LAK on r²SCAN geometries run on amorphous InGaZnO4 quenched at 3 K/ps, O atom (neighbours Ga at 1.87 Å (which has 4 O), Zn at 1.89 Å (4 O), Zn at 1.94 Å (4 O); 2.39 Å from the defect) at interstitial H (charge 0; as H on metal; nearest metals Zn at 1.8 Å, Ga at 2.2 Å, Zn at 2.4 Å, Zn at 2.6 Å and Ga at 2.7 Å) (remark: a learned potential made the glass; this form is never the stable one in HSE06) finished: oxygen-17 isotropic hyperfine coupling (HFC) = -34.8 MHz, ¹⁷O hyperfine tensor eigenvalue closest to zero = -10.9 MHz, intermediate-magnitude principal component of the oxygen-17 hyperfine interaction = -11.4 MHz, ¹⁷O hyperfine coupling Azz (largest-magnitude principal value) = -82.2 MHz